| Formula | Symmetry | Method | Calculated smallest direct gap [eV] |
|---|---|---|---|
| PtPbZrS$_6$ | P3m1 | mTASK | 1.516 |